Simulation summary

Formula, System, Theory, Remark, Adsorbate-induced change in the proposed pathway's maximum energy with respect to the clean surface (gas reference) [eV]
Nb(CH3)3Cl2* → Nb(CH3)3Cl* + Cl* on the Si-terminated NbSi2(10-12) surface with 6.5 CH3/nm² preadsorbed, surface cell area 1.53 nm², r²SCAN+rVV10//rev-vdW-DF2, "the same calculation in rev-vdW-DF2 missed its lab check on clean surfaces' barriers; the barrier may be far too high, as the path may not begin at the reactant's lowest pose; the surface itself rearranges; the layer rearranges into a higher form than its reference, and a lower one may exist; may include a further rebuilding of the surface; no saddle was found on the path; it binds differently on the clean surface", 2.76